DFT results

triclinic Li<sub>12</sub>UMo<sub>5</sub>O<sub>24</sub> (P1, triclinic) by HSE06 hybrid DFT → net magnetization 0.0 μB/atom